DFT results

| formula | space group | system | method | remark | result |
|---|---|---|---|---|---|
| CuPt-ordered InGaAs$_{2}$ | - | neutral gallium on the arsenic site (next to 1 Ga and 3 In), 28 atoms/cell | PBEsol | doubtful | cell spin magnetic moment 0.246 Bohr magnetons; largest atomic spin magnetic moment 0.026 Bohr magnetons |
| triclinic InGa$_{3}$TeSe$_{3}$ | P1, no. 1 | germanium-for-gallium substitution (site 5 of 6), substitution level 1/12 | LDA | doubtful | cell spin magnetic moment 0.000 Bohr magnetons; largest atomic spin magnetic moment 0.000 Bohr magnetons |
| rhombohedral WMoS$_{4}$ | R3m, no. 160 | neutral vacancy on the tungsten sublattice, 24 atoms/cell | PBE+D3(BJ) | doubtful: the moment doesn't fit the electron count, so bands are partly filled on this k-mesh | cell spin magnetic moment 0.985 Bohr magnetons; largest atomic spin magnetic moment 0.126 Bohr magnetons |
| orthorhombic HfZrTi$_{2}$O$_{8}$ | Cmm2, no. 35 | bismuth-for-hafnium substitution, substitution level 1/4 | r2SCAN+D3(BJ)-ATM | - | cell spin magnetic moment 1 Bohr magnetons; largest atomic spin magnetic moment 0.116 Bohr magnetons |
| rhombohedral LaOF | - | neutral vacancy on the fluorine sublattice, 24 atoms/cell | WC | - | cell spin magnetic moment 1 Bohr magnetons; largest atomic spin magnetic moment 0.166 Bohr magnetons |
| monoclinic Mg$_{2}$C$_{2}$O$_{3}$Se$_{3}$ | C2, no. 5 | fluorine-for-oxygen substitution (3-fold site), substitution level 1/9 | LDA | - | cell spin magnetic moment 1 Bohr magnetons; largest atomic spin magnetic moment 0.738 Bohr magnetons |
| rhombohedral NiFeSb | R3m, no. 160 | gold-for-nickel substitution, substitution level 1/8 | r2SCAN | doubtful | cell spin magnetic moment 0.084 Bohr magnetons; largest atomic spin magnetic moment 3.308 Bohr magnetons |
| Ga4Se3S | P3m1 | Zn substituting for Ga (site 1 of 4), 1 in 16 | PBE+D3(BJ) | doubtful: the moment doesn't fit the electron count, so bands are partly filled on this k-mesh | cell spin magnetic moment 0.555 Bohr magnetons; largest atomic spin magnetic moment 0.027 Bohr magnetons |
| cubic Ge$_{3}$N$_{4}$ | I-43d, no. 220 | neutral vacancy on the nitrogen sublattice, 28 atoms/cell | mBJ | - | cell spin magnetic moment 1 Bohr magnetons; largest atomic spin magnetic moment 0.140 Bohr magnetons |
| GeSi5N8 | I-4 | neutral N vacancy (next to 3 Si), 28-atom cell | PBEsol | doubtful | cell spin magnetic moment 1 Bohr magnetons |
| tetragonal Pb$_{3}$ZrTi$_{2}$O$_{9}$ | P4mm, no. 99 | fluorine-for-oxygen substitution (site 6 of 6), substitution level 1/18 | PBE | doubtful | cell spin magnetic moment 0.250 Bohr magnetons; largest atomic spin magnetic moment 0.089 Bohr magnetons |
| monoclinic Cd$_{5}$STe$_{4}$ | Cm, no. 8 | iodine-for-tellurium substitution (site 2 of 4), substitution level 1/12 | PBEsol | doubtful | cell spin magnetic moment 0.481 Bohr magnetons; largest atomic spin magnetic moment 0.025 Bohr magnetons |
| tetragonal GeSiS$_{4}$ | I-4, no. 82 | bismuth-for-silicon substitution, substitution level 1/5 | PBEsol | - | cell spin magnetic moment 0.998 Bohr magnetons; largest atomic spin magnetic moment 0.129 Bohr magnetons |
| GaSc3N4 | P-43m | neutral F interstitial, 32-atom cell | PBE | - | cell spin magnetic moment 1 Bohr magnetons; largest atomic spin magnetic moment 0.120 Bohr magnetons |
| monoclinic LaYTa$_{2}$O$_{8}$ | P2, no. 3 | neutral yttrium on the tantalum site (site 1 of 2), 24 atoms/cell | PBE | - | cell spin magnetic moment 1.954 Bohr magnetons; largest atomic spin magnetic moment 0.346 Bohr magnetons |
| W4Se7Te | Pm | Bi substituting for W (site 3 of 4), 25% Bi | r2SCAN+D3(BJ) | doubtful | cell spin magnetic moment 0.414 Bohr magnetons; largest atomic spin magnetic moment 0.273 Bohr magnetons |